Crystal; Symmetry; Case; Functional; Result
rhombohedral Nb2CS2; R-3m, #166; 2D sheet, 2 layers; GGA-PBE; N(E) within ~0.2 eV of EF 0.305 states/eV per atom
matlockite-type BaFI; P4/nmm, #129; (100) face, 9.2 Å film; GGA-PBE; valence band maximum below the vacuum level 5.05 eV